Simulation summary

## TiSn2Pt2Se10 (C2/m), at 3 GPa
rev-vdW-DF2 results
calculated band gap: 0.00 eV

## LiNaBi2Te4 (lithium sodium bismuth telluride) (#65)
HSE06 results
calculated band gap: 0.00 eV

## Sn4Se3Te, sheet, +0.75% biaxial strain in its plane
GW (G0W0 from r2SCAN) results
calculated band gap: 2.13 eV

## Sn7S2Se2Te3 (#166)
LDA results
calculated band gap: 0.00 eV

## In2Al2PAs3 (#35), +3% (001) biaxial strain, out-of-plane dimension fixed
HSE03 results
calculated band gap: 1.18 eV

## IrN2 (iridium nitride) (#14), +1% [010] uniaxial strain, lateral dimensions fixed
HSE06 results
calculated band gap: 1.10 eV

## V2C (vanadium carbide) (#164)
MN15-L results
calculated band gap: 0.00 eV
observed: VC0.5 (alloy, orthorhombic, Pbcn): band gap 0 eV (a metal, no gap)

## C26H16O2 (#14), +3% (010) biaxial strain, out-of-plane dimension fixed
rVV10 results
calculated band gap: 1.84 eV

## TlVN2 (thallium vanadium nitride) (#227)
B3LYP results
calculated band gap: 1.62 eV

## MnTaNb intermetallic (#156), lattice parameters set to TiTaNb values
HSE06 results
calculated band gap: 0.00 eV

## Pt5SnSb (P4/mmm)
HSE06 results
calculated band gap: 0.00 eV

## H4MnSb3NS6 (#146), lattice parameters set to H4MnAs3NS6 values
HSE06 results
calculated band gap: 1.97 eV